Simulation summary

Within r²SCAN on HSE06 geometries, a substitutional antimony impurity at the aluminum site in corundum (Al2O3) (charge -1, spin 1/2, about C3 symmetry, nucleus: Al with 6 O at 1.85 to 2.00 Å, 4.63 Å from the atom with the most spin, mean of 3 alike) is found to have a quadrupole coupling eQVzz/h of ²⁷Al of 2.53 MHz and a net spin on the atom (in its Voronoi cell) of 0.002 electrons.